Calculated properties

1. CaNiSi2 (Cmcm), (111) surface, no spin: DFT-PBEsol surface energy 1.36 J/m²
2. SrPdAs (10-12) (P63/mmc): DFT-r2SCAN (remark: on (10−12), next to Pd) barrier to splitting adsorbed H2 in r2SCAN 0.06 eV, transition-state energy for splitting H2 in r2SCAN -0.12 eV
3. YCuTh2O5Se (P4/nmm): DFT-r2SCAN electronic permittivity by r2SCAN 5.59
4. Cs2GeSb2 (Ibam): DFT-r2SCAN magnetic moment 0.00 μB per atom
5. B2AsP (Pna21), (100) surface: r²SCAN+rVV10 surface energy 1.62 J/m²
6. K3Fe2Co10As36 (P1): DFT-r2SCAN formation energy -0.30 eV per atom
7. Al5GeP4 (110) (I-4): DFT-PBEsol surface energy 0.80 J/m²
8. BeSc2SiO6 (P21/c): DFT-r2SCAN density 4.32 g/cm³, energy above competing phases 202 meV/atom, cohesive energy 6.61 eV/atom